First-principles data

r²SCAN+rVV10 predicts that Br1 Cd2 P1 Se2 Zn2 (P1) has a shear modulus of 18 GPa and a Young's modulus of 49 GPa.

DFT (r2SCAN) gives Al3 O6 Ru1 (R32) a volume of 9 Å³ per atom.

DFT (r2SCAN) gives the (10-14) surface plane of C2 Ca1 O6 Sr1 (R-3) a surface energy of 0.5 J/m².

DFT (r2SCAN) predicts that ZrSnGe (Cmcm) has a net moment of 0.0 μB per atom.